DFT results

Q: What does DFT-r2SCAN give for P on Si's site next to a vacancy of Si in ZrSiO4 [I41/amd] (charge -3, Cs symmetry)?
A: The average distance between the defect P atom and 4 neighboring O atoms is 1.535 Å and the net spin magnetic moment is 0 μB.